Within r2SCAN, ZrTiAs (space group Pnma, orthorhombic) (remark: the magnetic order is undecided) is found to have a maximum local magnetic moment of 0.38 Bohr magnetons, a net magnetization of 0.00 T, an absolute value of the spin polarization at E<sub>F</sub> of 0.0 % and a magnetic energy difference ΔE = E<sub>other</sub> − E<sub>FM</sub> (lowest-energy other order) of -2 meV per magnetic atom. Co5Ni (space group P-3m1) was studied in r2SCAN, where its maximum local magnetic moment equals 2.10 Bohr magnetons, its net magnetization equals 1.83 T, its absolute value of the spin polarization at E<sub>F</sub> equals 63 % and its magnetic energy difference ΔE = E<sub>other</sub> − E<sub>FM</sub> (lowest-energy other order) equals 108 meV per magnetic atom.